Computed values

optB86b-vdW on r2SCAN geometries predicts that Sb on Al's site in ScAl [Pm-3m] (rich limits set by the pure elements or spontaneous vacancies, ignoring other compounds) (remark: not checked against measurements) has a Sb impurity formation energy in the Sc-rich limit, referenced to bulk Sb of -0.72 eV and a Sb impurity formation energy in the Al-rich limit, referenced to bulk Sb of 0.23 eV.